{"formula": "Y6AuS5", "sg": "#12", "xc": "r2SCAN", "nearest-neighbour Y–S distance [Å]": 2.76, "nearest-neighbour Y–Au distance [Å]": 2.83}
{"formula": "CuAu2PS4", "sg": "P1", "xc": "r2SCAN", "nearest-neighbour P–S distance [Å]": 2.07, "nearest-neighbour Cu–S distance [Å]": 2.27, "nearest-neighbour Au–S distance [Å]": 2.30}
{"formula": "Ti5InBi2", "sg": "#140", "xc": "r2SCAN", "minimum In–In interatomic distance [Å]": 2.71, "minimum Ti–Ti interatomic distance [Å]": 2.71, "nearest-neighbour Ti–Bi distance [Å]": 2.83}
{"formula": "Rb3NdTm2Se6", "sg": "#12", "xc": "r²SCAN+rVV10", "nearest-neighbour Tm–Se distance [Å]": 2.85, "nearest-neighbour Nd–Se distance [Å]": 2.95, "nearest-neighbour Rb–Se distance [Å]": 3.35}
{"formula": "Y6C2I7", "sg": "#12", "xc": "r²SCAN+rVV10", "nearest-neighbour Y–C distance [Å]": 2.37, "nearest-neighbour Y–I distance [Å]": 2.98}
{"formula": "BaBe2MnCl8", "sg": "#148", "xc": "r²SCAN+U", "nearest-neighbour Be–Cl distance [Å]": 2.02, "nearest-neighbour Mn–Cl distance [Å]": 2.56, "nearest-neighbour Ba–Cl distance [Å]": 3.43}
{"formula": "ScNpMoO6", "sg": "#102", "xc": "r2SCAN", "nearest-neighbour Mo–O distance [Å]": 1.92, "nearest-neighbour Sc–O distance [Å]": 2.08, "nearest-neighbour Np–O distance [Å]": 2.18}
{"formula": "Pd4Ga3Si", "sg": "#146", "xc": "r2SCAN", "nearest-neighbour Pd–Si distance [Å]": 2.44, "nearest-neighbour Pd–Ga distance [Å]": 2.55}